C14H13N3O4S2 [P-1, #2] by r2SCAN + SOC -> VB spin splitting 0.00 meV, spin-splitting parameter α of the valence band 0.00 eV Å, spin-orbit-induced spin splitting in the conduction band 0.00 meV, conduction-band spin-splitting constant α 0.00 eV Å
orthorhombic perovskite HfBaS3 by DFT (r2SCAN) -> Hf–S nearest-neighbor distance 2.43 angstrom, Ba–S nearest-neighbor distance 3.18 angstrom